Calculated properties

Compound & Symmetry & Case & Method & Remark & Result \\
\hline
YMoN$_3$ & No. 26 & - & HSE & - & unit cell dimension a 3.525 angstrom; length of lattice vector b 5.932 angstrom; unit-cell parameter c 6.156 angstrom; crystal density 5.854 g/cm3; mean nearest-neighbour (NN) spacing 1.918 angstrom; smallest interatomic separation 1.763 angstrom \\
Mn2CoO6 & - & sheet & HISS & - & ionization potential (IP) 10.34 eV \\
Pd$_2$NiSn$_4$ & No. 166 & (11-20) surface, t$_{film}$ = 10.5 Å & HSE & doubtful: it includes the strain energy of another functional's geometry & E$_{surf}$ 0.93 J m⁻² \\
SrCrF$_6$ & No. 166 & (11-20) surface, t$_{film}$ = 7.1 Å & vdW-DF2 & - & ionization potential (IP) 7.59 eV \\
TiWP$_2$ & No. 164 & - & TM & - & theoretical bandgap energy 0.00 eV \\
Ca2PtPd3Al4 & P-4m2 & neutral Ca-on-Al antisite (site 3 of 3), 40-atom cell, from the pure elements & PET-MAD-S 1.6 (machine-learned potential) & - & defect formation energy 1.56 eV \\
VO$_2$ & No. 63 & - & r²SCAN & - & density of states N(E) averaged over approximately E$_F$ ± 0.4 eV 0.382 states/eV per atom; degree of spin polarisation around E$_F$ 99.89 %; largest local magnetic moment (spin contribution) 1.518 μ_B \\
Ba$_2$CuWO$_6$ & No. 139 & neutral O-site vacancy (V$_\text{O}$) (6-fold site), 30-atom supercell, referenced to the pure elements & GGA-PBEsol & - & defect formation energy 2.54 eV \\
Ag$_2$Al & No. 129 & (101) surface, t$_{film}$ = 11.1 Å & GGA-PBEsol & - & density of states N(E) averaged over approximately E$_F$ ± 0.2 eV 0.353 states/eV per atom \\
Nb$_2$Te$_3$ & No. 11 & (010) surface, t$_{film}$ = 3.6 Å & GGA-PBEsol & - & E$_{surf}$ 0.77 J m⁻² \\
Cs$_3$Rb$_2$CuSb$_2$ & No. 166 & - & PET-OMat-S (machine-learned potential) & - & bulk modulus 13 GPa \\
Sc$_2$GeTe & No. 160 & (11-20) surface, t$_{film}$ = 5.9 Å & r²SCAN & doubtful: it includes the strain energy of another functional's geometry & E$_{surf}$ 1.22 J m⁻² \\